Calculated properties

| formula | symmetry | case | functional | remark | equilibrium Ea for Al-vacancy-assisted diffusion from the ground-state site, Pt-rich [eV] | Q (V_Al mechanism, equilibrium, Al-rich, from the most stable site) [eV] |
|---|---|---|---|---|---|---|
| PtAl2 | Fm-3m | dissolved Au, rich limits set by the pure elements or spontaneous vacancies, ignoring other compounds | RPBE on r2SCAN geometries | the same calculation in r2SCAN missed its lab check; this route is in doubt | 1.57 | 5.46 |